{"formula": "CuFeCl4", "sg": "No. 112", "case": "element: Fe", "xc": "r2SCAN+U+V", "mean U by linear response in r2SCAN [eV]": 5.04, "mean V to the ligands by linear response in r2SCAN [eV]": 0.15}
{"formula": "sodium trifluoromanganate", "sg": "No. 160", "case": "element: Mn", "xc": "r2SCAN+U+V", "mean U by linear response in r2SCAN [eV]": 4.93, "mean V to the ligands by linear response in r2SCAN [eV]": 0.88}
{"formula": "CuMn2F6", "sg": "No. 12", "case": "element: Cu", "xc": "r2SCAN+U+V", "mean U by linear response in r2SCAN [eV]": 6.54, "mean V to the ligands by linear response in r2SCAN [eV]": 1.00}
{"formula": "FeCr3S6", "sg": "No. 2", "case": "element: Fe", "xc": "r2SCAN+U+V", "mean U by linear response in r2SCAN [eV]": 5.31, "mean V to the ligands by linear response in r2SCAN [eV]": 0.60}
{"formula": "KSrCoF6", "sg": "C2/m", "case": "element: Co", "xc": "r2SCAN+U+V", "mean U by linear response in r2SCAN [eV]": 6.32, "mean V to the ligands by linear response in r2SCAN [eV]": 1.75}
{"formula": "K2CuMnF6", "sg": "Cmc21", "case": "element: Cu", "xc": "r2SCAN+U+V", "mean U by linear response in r2SCAN [eV]": 6.69, "mean V to the ligands by linear response in r2SCAN [eV]": 1.17}
{"formula": "Cs2KNiF6", "sg": "No. 139", "case": "element: Ni", "xc": "r2SCAN+U+V", "mean U by linear response in r2SCAN [eV]": 6.78, "mean V to the ligands by linear response in r2SCAN [eV]": 1.94}
{"formula": "Rb5Fe2O3Br5", "sg": "No. 166", "case": "element: Fe", "xc": "r2SCAN+U+V", "mean U by linear response in r2SCAN [eV]": 5.89, "mean V to the ligands by linear response in r2SCAN [eV]": 1.35}
{"formula": "BaCaTc2O6", "sg": "No. 26", "case": "element: Tc", "xc": "r2SCAN+U+V", "mean U by linear response in r2SCAN [eV]": 4.70, "mean V to the ligands by linear response in r2SCAN [eV]": 1.38}
{"formula": "NiMnCl4", "sg": "No. 43", "case": "element: Ni", "xc": "r2SCAN+U+V", "mean U by linear response in r2SCAN [eV]": 5.20, "mean V to the ligands by linear response in r2SCAN [eV]": -0.01}
{"formula": "iron dichloride", "sg": "No. 12", "case": "element: Fe", "xc": "r2SCAN+U+V", "mean U by linear response in r2SCAN [eV]": 4.84, "mean V to the ligands by linear response in r2SCAN [eV]": 0.01}
{"formula": "CrThS3", "sg": "No. 62", "case": "element: Cr", "xc": "r2SCAN+U+V", "mean U by linear response in r2SCAN [eV]": 6.44, "mean V to the ligands by linear response in r2SCAN [eV]": 0.46}
{"formula": "Cs3Fe2Cl9", "sg": "No. 164", "case": "element: Fe", "xc": "r2SCAN+U+V", "mean U by linear response in r2SCAN [eV]": 3.76, "mean V to the ligands by linear response in r2SCAN [eV]": 0.00}
{"formula": "MnNbI4", "sg": "P-3m1", "case": "element: Nb", "xc": "r2SCAN+U+V", "mean U by linear response in r2SCAN [eV]": 3.38, "mean V to the ligands by linear response in r2SCAN [eV]": 0.15}
{"formula": "AgNiF3", "sg": "No. 63", "case": "element: Ni", "xc": "r2SCAN+U+V", "mean U by linear response in r2SCAN [eV]": 6.28, "mean V to the ligands by linear response in r2SCAN [eV]": 0.90}
{"formula": "MgCoMnF6", "sg": "No. 102", "case": "element: Mn", "xc": "r2SCAN+U+V", "mean U by linear response in r2SCAN [eV]": 4.49, "mean V to the ligands by linear response in r2SCAN [eV]": 1.25}
{"formula": "manganous chloride", "sg": "No. 2", "case": "element: Mn", "xc": "r2SCAN+U+V", "mean U by linear response in r2SCAN [eV]": 4.40, "mean V to the ligands by linear response in r2SCAN [eV]": 0.09}
{"formula": "KCo2F6", "sg": "No. 216", "case": "element: Co", "xc": "r2SCAN+U+V", "mean U by linear response in r2SCAN [eV]": 6.37, "mean V to the ligands by linear response in r2SCAN [eV]": 1.12}
{"formula": "potassium trichloronickelate(II)", "sg": "No. 221", "case": "element: Ni", "xc": "r2SCAN+U+V", "mean U by linear response in r2SCAN [eV]": 5.86, "mean V to the ligands by linear response in r2SCAN [eV]": 0.37}
{"formula": "Be2Fe(PO4)2", "sg": "P-3", "case": "element: Fe", "xc": "r2SCAN+U+V", "mean U by linear response in r2SCAN [eV]": 6.50, "mean V to the ligands by linear response in r2SCAN [eV]": 0.99}
{"formula": "RbVWBr6", "sg": "No. 156", "case": "element: W", "xc": "r2SCAN+U+V", "mean U by linear response in r2SCAN [eV]": 2.39, "mean V to the ligands by linear response in r2SCAN [eV]": -0.12}
{"formula": "FeB2O4", "sg": "No. 2", "case": "element: Fe", "xc": "r2SCAN+U+V", "mean U by linear response in r2SCAN [eV]": 6.29, "mean V to the ligands by linear response in r2SCAN [eV]": 0.72}
{"formula": "Mn2CrBr6", "sg": "Pnnm", "case": "element: Cr", "xc": "r2SCAN+U+V", "mean U by linear response in r2SCAN [eV]": 5.36, "mean V to the ligands by linear response in r2SCAN [eV]": 0.19}
{"formula": "rutile iron difluoride", "sg": "No. 136", "case": "element: Fe", "xc": "r2SCAN+U+V", "mean U by linear response in r2SCAN [eV]": 5.74, "mean V to the ligands by linear response in r2SCAN [eV]": 1.05}
{"formula": "Cs2Co3S4", "sg": "Ibam", "case": "element: Co", "xc": "r2SCAN+U+V", "mean U by linear response in r2SCAN [eV]": 5.54, "mean V to the ligands by linear response in r2SCAN [eV]": 0.25}
{"formula": "Li2Fe(SO4)2", "sg": "No. 147", "case": "element: Fe", "xc": "r2SCAN+U+V", "mean U by linear response in r2SCAN [eV]": 7.12, "mean V to the ligands by linear response in r2SCAN [eV]": 1.22}
{"formula": "Na3Fe2O6", "sg": "No. 5", "case": "element: Fe", "xc": "r2SCAN+U+V", "mean U by linear response in r2SCAN [eV]": 6.86, "mean V to the ligands by linear response in r2SCAN [eV]": 1.29}
{"formula": "RbMnBr3", "sg": "Pm-3m", "case": "element: Mn", "xc": "r2SCAN+U+V", "mean U by linear response in r2SCAN [eV]": 4.77, "mean V to the ligands by linear response in r2SCAN [eV]": 0.25}
{"formula": "CoMn2F6", "sg": "No. 162", "case": "element: Mn", "xc": "r2SCAN+U+V", "mean U by linear response in r2SCAN [eV]": 4.49, "mean V to the ligands by linear response in r2SCAN [eV]": 0.98}
{"formula": "molybdenum(III) chloride", "sg": "No. 163", "case": "element: Mo", "xc": "r2SCAN+U+V", "mean U by linear response in r2SCAN [eV]": 3.37, "mean V to the ligands by linear response in r2SCAN [eV]": 0.31}
{"formula": "RbLiMn2P2", "sg": "No. 129", "case": "element: Mn", "xc": "r2SCAN+U+V", "mean U by linear response in r2SCAN [eV]": 5.08, "mean V to the ligands by linear response in r2SCAN [eV]": 0.21}
{"formula": "RbPdCrF6", "sg": "No. 216", "case": "element: Cr", "xc": "r2SCAN+U+V", "mean U by linear response in r2SCAN [eV]": 5.74, "mean V to the ligands by linear response in r2SCAN [eV]": 1.64}